| crystal | system | theory | restoring force on the TiH group at t = 8.8 fs [eV/Å] | restoring force on the TiH group at t = 19.3 fs [eV/Å] | restoring force on the TiH group at t = 29.8 fs [eV/Å] | restoring force on the TiH group at t = 44.8 fs [eV/Å] | restoring force on the TiH group at t = 64.3 fs [eV/Å] | restoring force on the TiH group at t = 91.3 fs [eV/Å] |
|---|---|---|---|---|---|---|---|---|
| (100)-oriented TiN with 2.8 × 10¹⁴ hydrogen atoms/cm² added to its bare surface | recoil ejection of TiH from the surface, kick along the outward normal to the group TiH as a whole, which has 5 Ti-N bonds to the surface and whose Ti lies 1.74 Å below the highest atom, 0.71 nm² cell at 0 K, one trajectory after a recoil of 8.873 eV | r2SCAN molecular dynamics | 2.90 | 4.40 | 4.63 | 2.86 | 1.17 | 0.81 |